Computed values

Within DFT-r2SCAN, Cu3O2F2(010) [P21/c, no. 14] (9.0 Å film) (remark: doubtful: two programs disagree under PBEsol) is found to have a largest atomic spin magnetic moment of 0.699 Bohr magnetons.
Within DD-RSH-CAM, a substitutional Sb impurity at the Mo site (Sb_Mo) (5-fold site) in Mo2TlO2Cl7 [P-1, no. 2] (1 in 8) (remark: doubtful: the result may have an error that comes from the set-up or the analysis) is found to have a largest atomic spin magnetic moment of 0.534 Bohr magnetons.